crystal; space group; system; lab value; method; remark; result
Mg₃La₃Au₂In; P6̄2m; (101̄0) facet, 6.5 Å film; -; r²SCAN; -; vacuum work function 2.74 eV
Co4Pt4Ni; I4/mmm; -; -; r²SCAN; -; "DOS within ~0.2 eV of E_F 0.801 states/eV per atom; spin polarisation in the vicinity of the Fermi level -52.92 %; maximum local spin moment 2.084 Bohr magnetons"
LiCdI3; C2/m; -; -; rev-vdW-DF2; -; cell volume per atom 36.7 Å^3/atom
LaAu3As2; P-1; Lu substituting for La, 1 in 4; -; HSE; -; DOS within ~0.4 eV of E_F 0.123 states/eV per atom
B2 YbIn; -; Xeᵢ⁰, 32-atom cell, from the pure elements; -; MACE-MPA-0 (machine-learned potential); -; defect formation enthalpy ΔH_f 0.68 eV
AgAsS; Pnma; -; -; GGA-PBEsol; -; computed energy separation between the highest filled and lowest empty states 0.000 eV
ScPtGa; P6̄2m; -; -; GGA-PBEsol; -; bulk modulus 137 GPa
Y₆In₅Ga; C2/m; Y_In⁰ (site 2 of 3), 36-atom cell; -; GGA-PBEsol; -; DOS within ~0.4 eV of E_F 0.715 states/eV per atom
YIrAl₄Si₂; P4/mmm; Ag_Ir, 1 in 4; -; GGA-PBEsol; -; substitutional energy 3.06 eV
Nb₆CuAsP; P6̄; -; -; MACE-MPA-0 (machine-learned potential); doubtful: the cell is unstable against strain in DFT; bulk modulus 184 GPa
VAu₃; P4/nmm; (100) facet, 4.7 Å film; -; r²SCAN+SOC; -; computed bandgap energy 0.00 eV
GaS; R3̄m; Al_Ga, 7.14% Al; -; HSE06+D3; -; "lattice parameter along the a axis 3.589 angstrom; c 23.73 angstrom; average nearest-neighbor distance at the 4-coordinate dopant site 2.338 angstrom; lattice volume change on a per-atom basis -0.136 %"
In₄BiSb₃; P4̄3m; -; -; HSE; doubtful: it includes the strain energy of another functional's geometry; energy relative to the composition-weighted average of InSb and InBi in their F4̄3m forms 3.856 meV/atom
Zn4S2SeTe; P-4m2; -; -; vdW-DF2; -; "computed largest gap near E_F 0.932 eV; computed energy separation between the highest filled and lowest empty states 0.932 eV"
KPdH; Cmcm; (100) facet, 13.6 Å film; -; r²SCAN+SOC; -; electron affinity 2.49 eV
Sr₄SbAsBr₂; I4̄m2; -; -; vdW-DF2; -; "hole effective mass (harmonic mean over directions) 0.609 m_e; G_H 17.28 GPa; Hill Young's modulus E_H 43.36 GPa; maximum zone-centre phonon frequency ω_max of the modelled cell 160.4 cm-1; VRH Poisson's ratio 0.255; aggregate compressional wave velocity V_P 3.617 km s⁻¹"
Hf₂Pt₂S₃Se₅; P3m1; V_Pt⁰ (next to 6 Se), 48-atom cell, from the pure elements; -; GGA-PBEsol; doubtful: it includes the strain energy of another functional's geometry; defect formation enthalpy ΔH_f 3.07 eV
Zr₂V₃Ir; R3̄m; -; -; PET-MAD-S 1.6 (machine-learned potential); -; "C44 66.00 GPa; VRH Poisson's ratio 0.321"
SrHf3As4; P63/mmc; neutral As vacancy (next to 6 Hf), 48-atom cell; -; r²SCAN; -; "mean radial displacement of the defect's first coordination shell (positive outward) 0.105 angstrom; maximum host-atom displacement 0.148 angstrom"
BaVSn2F8; P-1; -; -; GGA-PBEsol; -; "G_H 17.26 GPa; Hill Young's modulus E_H 43.11 GPa; maximum local spin moment 2.218 Bohr magnetons; VRH Poisson's ratio 0.249; aggregate compressional wave velocity V_P 3.208 km s⁻¹; aggregate shear-wave velocity V_S 1.855 km s⁻¹"
VAu₈; I4/mmm; (001) facet, 8.0 Å film; -; r²SCAN; not the ground state; "DOS within ~0.2 eV of E_F 0.474 states/eV per atom; spin polarisation in the vicinity of the Fermi level 39.80 %; maximum local spin moment 2.804 Bohr magnetons"
HfZr₅O₆; P6̄2m; -; -; GGA-PBEsol; -; bulk modulus 216 GPa
Zr₃TaS₈; R3̄m; Nb_Ta, 1 in 4; -; EV93; -; DOS within ~0.4 eV of E_F 0.335 states/eV per atom
Ti₆PtSn; Pm3̄; V_Sn⁰, 32-atom cell, from the pure elements; -; PET-OMat-S (machine-learned potential); -; defect formation enthalpy ΔH_f 3.69 eV
Ba2NiF6; -; (0001) film, about 9 Å thick (on the ordered crystal's own axes), with Pb for the outermost Ba; -; HISS; -; IP 8.77 eV
CdHg₂Zn₂Te₅; R3m; (010) facet, 4.5 Å film; -; mBEEF; doubtful: it includes the strain energy of another functional's geometry; surface energy per unit area 0.13 J/m²
Nb₃Ru₅B₂; P4/mbm; Nb_Ru⁰ (4-fold site), 40-atom cell, from the pure elements; -; MACE-MPA-0 (machine-learned potential); -; defect formation enthalpy ΔH_f 1.08 eV
TiRhPdGa; I4̄m2; In_Ga, 1 in 8; -; GGA-PBEsol; -; substitutional energy 0.74 eV
PdPtCo2Ge2; P4mm; neutral Ge-on-Co antisite, 24-atom cell; -; r²SCAN; -; "DOS within ~0.4 eV of E_F 0.466 states/eV per atom; spin polarisation in the vicinity of the Fermi level -13.60 %; net magnetic moment of the simulation cell (spin only) 1.67 Bohr magnetons; maximum local spin moment 1.461 Bohr magnetons"
Al2O3; P63/mmc; (10-10) surface, 7.8 Å film; Al2O3 (phase not stated): mean surface energy = 0.9 J/m²; GGA-PBEsol; -; surface energy per unit area 1.51 J/m²
LuScTa₂O₈; P2; -; -; LMBJ; -; computed bandgap energy 5.27 eV
CaRuO₄; I4₁; V_O⁰, 24-atom cell, from the pure elements; -; MACE-MPA-0 (machine-learned potential); -; defect formation enthalpy ΔH_f 2.16 eV